DFT-PBE predicts that Pt₃Li₂Cs (P6/mmm) has a net spin moment of 0.00 Bohr magnetons per atom.
DFT (r2SCAN) gives CuGa (P6/mmm) a net spin moment of 0.00 Bohr magnetons per atom.
DFT (r2SCAN) gives K2LuYO4 (P2/m) a net spin moment of 0.00 Bohr magnetons per atom.
r2SCAN+rVV10 predicts that Co₃Th₇ (P6₃mc) has a net spin moment of 0.00 Bohr magnetons per atom.